Simulation summary

According to r²SCAN, hafnium vanadium tungsten nitride (HfV2WN4) in Pmm2, no. 25 (at the lattice parameters of HfNb2WN4) has a density of states within about 0.2 eV of the Fermi level of 0.329 states/eV per atom.

According to sX-LDA, lanthanum aluminum oxide (La3AlO) in Pm-3m, no. 221 (+2.25% shear, axes [110] and [001]) has a density of states within about 0.2 eV of the Fermi level of 0.378 states/eV per atom, an energy relative to the unstrained cell of 1.514 meV/atom and a shear stress of 0.877 GPa.